Computed values

| crystal | space group | case | theory | calculated largest energy gap near the Fermi level [eV] | calculated energy gap between occupied and unoccupied states [eV] |
|---|---|---|---|---|---|
| stannite Cu2CdSiTe4 | I-42m | B substitutional on Cu, 1 in 8 | hybrid DFT (HSE06) | 0.852 | 0.000 |